Simulation summary

r2SCAN meta-GGA gives TaFeAl2 (P3m1, #156) a total magnetic moment per atom of 0.51 μ_B/atom.

r2SCAN+rVV10 gives MgSnO (P3m1) a total magnetic moment per atom of 0.00 μ_B/atom.

DFT (PBEsol) predicts that Fe6BeGa (I41/amd, #141) has a total magnetic moment per atom of 1.46 μ_B/atom.

r2SCAN meta-GGA gives Mn3Al4Si2 (C2, #5) a total magnetic moment per atom of 0.08 μ_B/atom.

r2SCAN+rVV10 gives BeGe2P2 (P2, #3) a total magnetic moment per atom of 0.00 μ_B/atom.

r2SCAN meta-GGA predicts that NaRh2NbO6 (Pnma, #62) has a total magnetic moment per atom of 0.00 μ_B/atom.

r2SCAN meta-GGA predicts that Nd2Tb4O8(O2) (P2/m, #10) (remark: 4f moments left out) has a total magnetic moment per atom of 0.00 μ_B/atom.

r2SCAN meta-GGA gives La2GdO4 (P-3m1, #164) a total magnetic moment per atom of 0.00 μ_B/atom.